Computed values

According to r2SCAN+rVV10, Ta2Ni3PdAu2 [Ibam] (Ibam order with 50% unlike pairs) (remark: doubtful: it includes the strain energy of another functional's geometry) has an energy relative to the C222 order of -6.779 meV/atom.